DFT results

formula; symmetry; case; functional; remark; average distance d_avg from As to the 4 nearest atoms [angstrom]
AsMg2PSr; Cmmm, No. 65; 1/1 superlattice; HSE06; -; 2.648
xenotime-type dysprosium orthoarsenate; -; -; GGA-PBEsol; doubtful; 1.710